Calculated properties

We ran r²SCAN+SOC on a substitutional arsenic impurity at the silicon site (site 3 of 4) in orthorhombic ordered Sn₀.₄Ge₀.₂Si₀.₄ (space group Imm2, orthorhombic) (12.5% As doping) and found that its density of states within about 0.4 eV of the Fermi energy is 0.145 states/eV per atom. We ran DFT (PBE) on pyrite-type CoTe₂ and found that its density of states within about 0.4 eV of the Fermi energy is 0.727 states/eV per atom. We ran DFT (r2SCAN) on a substitutional germanium impurity at the boron site (site 2 of 3) in monoclinic CrAlB₃ (space group Cm, monoclinic) (1 in every 18 substituted) and found that its density of states within about 0.4 eV of the Fermi energy is 0.239 states/eV per atom. When a substitutional silver impurity at the platinum site in tetragonal Co₃Pt₂Ni₂ (space group I4/mmm, tetragonal) (25% Ag doping) is calculated with DFT-LDA, the density of states within about 0.4 eV of the Fermi energy is 1.378 states/eV per atom, the near-EF spin polarization is -56.06 %, the total magnetic moment per cell is 13.34 Bohr magnetons and the maximum local spin moment is 1.751 Bohr magnetons. When cubic YAu₄In (space group F-43m, cubic) is calculated with DFT (PBEsol), the density of states within about 0.4 eV of the Fermi energy is 0.239 states/eV per atom. When AlBNP (space group Pmm2) is calculated with AM05, the density of states within about 0.4 eV of the Fermi energy is 0.174 states/eV per atom. When monoclinic Pb₂Si₃CGe₄ (space group Cm, monoclinic) is calculated with RPBE, the density of states within about 0.4 eV of the Fermi energy is 0.305 states/eV per atom. When trigonal TaWS₂Se₂ (space group P3m1, trigonal) is calculated with revPBE, the density of states within about 0.4 eV of the Fermi energy is 0.352 states/eV per atom. When hexagonal NbW₂MoS₈ (space group P-6m2, hexagonal) is calculated with r²SCAN+rVV10, the density of states within about 0.4 eV of the Fermi energy is 0.181 states/eV per atom. We ran DFT (PBE) on a neutral carbon vacancy in monoclinic Hf₂CN (space group C2/m, monoclinic) (supercell size: 32 atoms) and found that its density of states within about 0.4 eV of the Fermi energy is 0.243 states/eV per atom. When Al substituting for Si in Si4GeC3 (space group P-43m) (1 in 16) is calculated with DFT (PBEsol), the density of states within about 0.4 eV of the Fermi energy is 0.192 states/eV per atom. We ran rev-vdW-DF2 on hexagonal NbMoSe₄ (space group P-6m2, hexagonal) (remark: doubtful) and found that its density of states within about 0.4 eV of the Fermi energy is 0.397 states/eV per atom. When a neutral hafnium vacancy (next to 2 C and 4 N) in tetragonal Hf₅CN₄ (space group I4/m, tetragonal) (supercell size: 30 atoms) is calculated with PW91, the density of states within about 0.4 eV of the Fermi energy is 0.229 states/eV per atom. We ran DFT-LDA on monoclinic NbSnSe₃S (space group Pm, monoclinic) and found that its density of states within about 0.4 eV of the Fermi energy is 0.382 states/eV per atom. When a neutral tungsten vacancy in tetragonal W₂Ge₃ (space group I4/mmm, tetragonal) (supercell size: 25 atoms) is calculated with PW91, the density of states within about 0.4 eV of the Fermi energy is 0.550 states/eV per atom. When tetragonal Hf₂Ni₂Al (space group P4/mbm, tetragonal) is calculated with DFT (r2SCAN), the density of states within about 0.4 eV of the Fermi energy is 0.574 states/eV per atom. We ran DFT (PBE) on rhombohedral MgPtO₂ (space group R-3m, rhombohedral) and found that its density of states within about 0.4 eV of the Fermi energy is 0.731 states/eV per atom. When tetragonal ordered Hf₀.₅Zr₀.₅N (space group P4/mmm, tetragonal) is calculated with DFT-LDA, the density of states within about 0.4 eV of the Fermi energy is 0.321 states/eV per atom. We ran WC on cubic Mg₃SnSe₄ (space group Pm-3m, cubic) and found that its density of states within about 0.4 eV of the Fermi energy is 0.071 states/eV per atom, its shear modulus (VRH average) is 37.17 GPa, its Young's modulus E in the Hill approximation is 92.87 GPa, its Γ-point frequency of the computational cell's topmost phonon branch is 176.5 1/cm, its νH is 0.249 and its longitudinal acoustic velocity (polycrystalline average) is 4.896 km/s. When a neutral silicon vacancy (next to 2 Ge, 3 Si and 5 W) in orthorhombic W₃Ge₂Si₄ (space group Fmm2, orthorhombic) (supercell size: 27 atoms) is calculated with DFT (PBEsol), the density of states within about 0.4 eV of the Fermi energy is 0.340 states/eV per atom. When a neutral ruthenium vacancy in rutile-type RuO₂ (supercell size: 24 atoms) is calculated with vdW-DF-cx, the density of states within about 0.4 eV of the Fermi energy is 0.555 states/eV per atom. When monoclinic Hf₂ZrSe₃Te₃ (space group Cm, monoclinic) is calculated with r²SCAN+rVV10, the density of states within about 0.4 eV of the Fermi energy is 0.167 states/eV per atom. We ran DFT (PBEsol) on a substitutional bismuth impurity at the germanium site in trigonal ordered Si₀.₅Ge₀.₂₅Sn₀.₂₅ (space group P3m1, trigonal) (1 in every 9 substituted) and found that its density of states within about 0.4 eV of the Fermi energy is 0.197 states/eV per atom. We ran DFT (PBEsol) on Hf2Pt5NiSi8 (space group Pm) and found that its density of states within about 0.4 eV of the Fermi energy is 0.480 states/eV per atom.